Computed values

[r2SCAN+rVV10 and r2SCAN] triclinic BiAs2S4 (space group P1, triclinic) (remark: signs depend on the cell's orientation): piezoelectric stress coefficient (e31) = -0.10 C/m², piezoelectric stress coefficient (e32) = -0.21 C/m², piezoelectric stress coefficient (e33) = -0.99 C/m², piezoelectric stress coefficient (e34) = -0.11 C/m², piezoelectric stress coefficient (e35) = -0.03 C/m², piezoelectric stress coefficient (e36) = 0.27 C/m²